{"formula": "clean copper (100) surface", "case": "ordered monolayer of the alcohol C10H5F17O (R-OH → RO* + ½ H2, R = 1H,1H,2H,2H-perfluorodecyl), molecular coverage 2.25 nm⁻², 1 per periodic cell", "xc": "rev-vdW-DF2", "remark": "this kind of calculation missed its lab check; such changes were mostly too negative", "work function shift ΔΦ on coating [eV]": -0.51}
{"formula": "clean alpha-Al2O3 (1-102)", "case": "ordered monolayer of the carboxylic acid C19H38O2 (R-COOH → RCOO* + H*, R = octadecyl, H* on a surface anion), molecular coverage 4.11 nm⁻², 1 per periodic cell", "xc": "rev-vdW-DF2", "remark": "this kind of calculation missed its lab check; such changes were mostly too negative", "change in work function after coating, taken as the vacuum-level step with band bending neglected [eV]": -1.38}
{"formula": "pristine GaN(10-10)", "case": "ordered monolayer of the thiol C10H5F17S (R-SH → RS* + H*, R = 1H,1H,2H,2H-perfluorodecyl, H* on a surface anion), molecular coverage 2.43 nm⁻², 2 per periodic cell", "xc": "rev-vdW-DF2", "remark": "this kind of calculation missed its lab check; such changes were mostly too negative", "change in work function after coating, taken as the vacuum-level step with band bending neglected [eV]": 0.20}
{"formula": "clean cobalt (0001) surface", "case": "ordered monolayer of the phosphonic acid C6H6F9O3P (R-PO(OH)2 → RPO3H* + ½ H2, R = 1H,1H,2H,2H-perfluorohexyl), molecular coverage 3.81 nm⁻², 2 per periodic cell", "xc": "BEEF-vdW on rev-vdW-DF2 geometries", "remark": "this kind of calculation missed its lab check; such changes were mostly too negative", "work function shift ΔΦ on coating [eV]": -0.11}